| compound | system | theory | remark | result |
|---|---|---|---|---|
| cubic boron monoarsenide | Cu at an interstitial site, Δμi = 0 for all elements, relative to the elemental phases | HSE06 | a lower state may be missing; not checked against measurements | defect formation energy E^f for a mid-gap Fermi level 3.44 eV; equilibrium charge state for a mid-gap Fermi level 1 e; ΔEf(q = +1) with the Fermi energy at the VBM 2.52 eV |
| unsupported 8-cation-layer (100) slab cleaved from ferroelectric o-Hf0.5Zr0.5O2 (Pca21) | in-plane cell relaxed, areas from the as-cut cell, no adsorbates, polar axis along [001], Hf and Zr on alternating planes, faces identified by the as-cut polarization | HSE06 on r2SCAN+rVV10 geometries | not checked against measurements; the film left that phase as it relaxed, and what it became depends on the search; the k-mesh can miss a band edge | ionization energy I at the face with positive polarization charge 9.10 eV; ionization energy (IE) at the face with negative polarization charge 9.10 eV; P+ surface electron affinity 3.50 eV; EA (negative polar face) 3.50 eV; calculated bandgap (counting any surface states) 5.60 eV |
| an O vacancy with added H near the interface of amorphous Al2O3 on amorphous InGa3Zn2O8 | 2.6 Å into the amorphous InGa3Zn2O8 from interface 1 | HSE06 | one site in one model; the passivant doesn't stay bonded at the defect; this method missed its lab check | isotropic Ga-69 hyperfine coupling constant of the atom with the largest spin density, charge state +2 2397.2 MHz |
| gaseous Ta(NtBu)(NH2) | name: amido(tert-butylimido)tantalum | B2GP-PLYP-D3(BJ)//ωB97X-D3(BJ) | not checked against measurements; spin-contaminated | ionisation energy (vertical) 6.20 eV; adiabatic ionization energy 6.11 eV; EA (vertical) 0.49 eV; EA_adiab 0.77 eV |
| bcc-W(110)/7-monolayer bcc-Ta(110)/bcc-W(110) stack | stacking listed from the bottom, up to 2.7% strain, close-packed rows aligned | PBEsol + Landauer transport | the same calculation in r2SCAN missed its lab check on sharp joins of pure metals; an idealized interface | specific resistance (resistance × area) 1.14 fΩ m²; mean reflection coefficient for electrons 49.9 %; Landauer conductance per unit area 0.4389 ×10¹⁵ S/m² |
| gas-phase reaction Pt(CO)3(PF3) → Pt(CO)2(PF3) + CO | - | a collision-limit estimate on ωB97M-V//PBE0-D3(BJ) | not checked against measurements; at the collision or kT/h limit | log10 of an upper bound on the high-pressure rate constant in s⁻¹ at 300 °C 13.1; log10 of an upper bound on the high-pressure rate constant in s⁻¹ at 400 °C 13.1 |
| (0001)-oriented 4H-SiC whose topmost Si atoms each carry one OH | reaction O-H* + RuO4 → O-RuO3(OH)*, 0.98 nm² periodic slab, gas held at 10 Pa | transition-state theory on HSE06-D3(BJ)//r2SCAN+rVV10 | r2SCAN+rVV10 missed its lab check on sticking probabilities; a higher saddle may lie on the way; on the hexagonally stacked one of this polytype's two terraces; the path was followed in a higher electronic state | log10(k_rev/s⁻¹) at 250 °C 12.0 |
| baddeleyite-type hafnium(IV) oxide | Br substitutional on O, q = +1, 3-fold coordinated O site, host O–Hf bond lengths 2.04–2.14 Å | r²SCAN | - | QTAIM charge of a single Hf atom 3.4 Å away from the defect centre 2.65 e; QTAIM charge of a single O atom 3.9 Å away from the defect centre -1.34 e; QTAIM charge of a single O atom 4.1 Å away from the defect centre -1.34 e; average partial charge from Bader analysis of 2 oxygen atoms 4.4 Å away from the defect center -1.33 e; QTAIM charge of a single O atom 4.5 Å away from the defect centre -1.34 e |